DFT results

formula; case; theory; remark; transition level below conduction band (0/-2) [eV]; transition level above valence band (0/-2) [eV]
O_i in a melt-quenched a-InGaZnO4 model, dT/dt = -270 K/ps during the quench; at a site where it rests at charge 0 as a peroxide ion, with O bonded to Ga at 1.84 Å, Zn at 2.01 Å, and O bonded to In at 2.13 Å; HISS; "a learned potential made the glass; not checked against measurements, and a related check on crystals missed; one site in one model"; 1.42; 1.77